Calculated properties

| formula | system | theory | remark | result |
|---|---|---|---|---|
| amorphous phase of InGaZnO4 (270 K/ps quench) | In atom (with a share of the trapped electrons; neighbours O at 2.14, 2.24, 2.25 and 2.48 Å; nearest metal In at 2.86 Å; 1.78 Å from the defect) at an O vacancy holding one H (charge -1; as H on metal; the missing O was bonded to 2 In and 1 Ga; nearest metals In at 1.8 Å, Ga at 2.1 Å, In at 2.4 Å, In at 3.5 Å and Ga at 3.5 Å) | HSE06 on r2SCAN geometries | such values missed their lab check, which had only other elements; a learned potential made the glass; it may ionize in a larger cell; metals trap two of the electrons, and in HSE06 such forms are almost never as stable as charge +1 | C_Q (e²qQ/h) of ¹¹⁵In 310 MHz; η (EFG) 0.78 |
| Si on Ti's site in a stack of amorphous HfO2 between TiN(001) electrodes with 5.2 more O per nm² | 0.9 Å from the electrode's outer plane at interface 1, at a site bonded to 5 N + 1 O, 8.6×10¹³ per cm² | GGA-PBEsol | one site in one model; the defect moves or rebonds away from this site; includes another atom's leaving its site | Bader partial charge of Si 3.11 e |
| transfer of C2H5 from adsorbed Ru(C2H5) to the Ru(0001) surface, leaving a Ru adatom | - | non-spin-polarized r2SCAN+rVV10//rev-vdW-DF2 | the same calculation in rev-vdW-DF2 missed its lab check; these minima needn't be the lowest | activation barrier of the forward step, referenced to the local minimum just before the saddle point 0.325 eV; reverse reaction barrier, Eb,rev, from the minimum reached by downhill relaxation from the TS to the product side 0.080 eV |
| dissociation of adsorbed HCO into adsorbed CO and H on W(110) | - | RPBE//rev-vdW-DF2 | - | activation barrier relative to the adsorbed reactant 0.79 eV |
| H-saturated Si(100)-2×1 (two H per dimer, one on each Si) | band of the skeletal bend at N bonded to two C and Si (mixed with the motion of the slab's own bonds; one mode per cell) at the reacting site after the step Si-H* + Hf(NEtMe)4 → Si-NEtMe* + HfH(NEtMe)3, 1.2 nm² surface cell | rev-vdW-DF2 | not checked against measurements; the product may have lower forms; less sure, as it couples to atoms that were held | IR band intensity per simulation cell (electric field along the surface normal) 0.4 km/mol |
| amorphous SiO2 with a methylated surface, used as a model of SiOCH, having 2.8 Si-CH3 and 1.4 OH per square nanometer | (ethylcyclopentadienyl)(pyrrolyl)ruthenium adsorbed, surface cell area 1.45 nm² | r2SCAN+rVV10 | not checked against measurements; one patch of a glass that a learned potential made; the slab may have a lower form | molecular adsorption energy, E(surface + molecule) − E(surface) − E(molecule) -1.06 eV |
| m-HfO2 | boron in an interstitial position, M_tot = 0 μ_B at q = +1, M_tot = 1 μ_B at q = 0 | r²SCAN | one charge is never the lowest (negative U); such values missed their lab check | energy released on relaxing charge state +1 from the equilibrium geometry of charge state 0 to its own 1.34 eV; electron–phonon coupling strength (Huang–Rhys factor) in charge state +1, from the geometry of charge state 0 32; effective phonon energy ħΩ in charge state +1, along the +1/0 configuration coordinate 37 meV; effective phonon energy ħΩ in charge state 0, along the +1/0 configuration coordinate 34 meV |
| Ni single atom on pristine 1T-phase HfS2 monolayer, free-standing | TS for passing through the sheet | r2SCAN+rVV10 | - | distortion energy of the sheet 1.98 eV |
| free-standing monolayer h-BN with a four-atom hole (one N and its three neighbours) whose 6 rim atoms each carry one H, plus one adsorbed Mn atom | - | HSE06+rVV10 on r2SCAN+rVV10 geometries | not checked against measurements | out-of-plane migration barrier through the layer from the landing site 1.56 eV |
| bare Cu(110) following chlorine adsorption, 1.4 × 10¹⁴ cm⁻² Cl added | reaction Cl(g) → Cl(surface), 0.72 nm² supercell | rev-vdW-DF2//r2SCAN+rVV10 | r2SCAN+rVV10 missed its lab check | mean differential reaction energy over the range from zero to this coverage -3.60 eV |
| Al(CH3)3I on the Al/Sc-terminated (111) surface of Al3Sc | - | rev-vdW-DF2 | an adsorbate has partly split | net charge of the adsorbed species by Bader analysis -0.74 e; work function change upon adsorption at one adsorbate per 1.16 nm² 0.11 eV; ω_max of the adsorbate (harmonic) 3009 1/cm |
| F-covered Pt(111) (3.7 F atoms per nm² on the terrace) | etch step *PtF2 + *F → PtF3(g) (the Pt is an adatom, and takes F from the terrace), 1.07 nm² supercell | transition-state theory on r2SCAN+rVV10 | not checked against measurements; its electronic state is in doubt; the products lie above the transition state | decimal logarithm of the rate constant for surmounting the barrier (s⁻¹) at T = 25 °C -1.2; decimal logarithm of the rate constant for surmounting the barrier (s⁻¹) at T = 250 °C 4.8; decimal logarithm of the rate constant for surmounting the barrier (s⁻¹) at T = 600 °C 8.0 |
| otherwise hydrogen-covered (000-1) face of 4H-SiC with bilayer steps | reaction PH2* → PH* + H* (decomposition of an adsorbed fragment; the group's H moves to a surface Si atom that is two bonds from its site) at two neighbouring atoms of a step's edge (Si-PH2 and bare Si), 2.62 nm² supercell | HSE06-D3(BJ)//r2SCAN+rVV10 | r2SCAN+rVV10 missed its lab check on barriers | activation energy Ea 0.40 eV; reverse barrier height Eb,rev 0.72 eV |
| a-Al2O3 (7.2 OH/nm²) | surface O atom (bonded to Al, and to Si of the adsorbate; 0.1 Å below the adsorbate-free surface's top heavy atom) beside the adsorbed product of the step O-H* + SiMe3(NMe2) → O-SiMe3* + HNMe2, adsorbate coverage of 0.90 per nm² | r2SCAN ΔSCF on r2SCAN+rVV10 geometries | its lab check passed, but had no case like this; one small patch, and a learned potential made the glass; the surface is metastable, as it has a lower form; the product may have lower forms | O 1s core-electron binding energy (CEBE) from the adsorbate-free substrate's vacuum level on a scale anchored to one measured line 535.42 eV; O 1s core-level shift with respect to the substrate line -0.61 eV; initial-state O 1s chemical shift referenced to the substrate signal -0.98 eV; final-state (screening) contribution to the O 1s binding energy shift from the substrate line 0.37 eV |
| reaction of adsorbed H2 with adsorbed Cl to give adsorbed HCl and adsorbed H on Mo(110) pre-covered with 8.9 Cl atoms per nm² | supercell area of 1.12 nm² | r2SCAN+rVV10//rev-vdW-DF2 | the same calculation in rev-vdW-DF2 missed its lab check on clean surfaces' barriers; the barrier may be too high, as the path starts above the reactants' lowest state; the layer rearranges into a higher form than its reference, and a lower one may exist | energy barrier measured from the isolated adsorbed reactants 1.18 eV |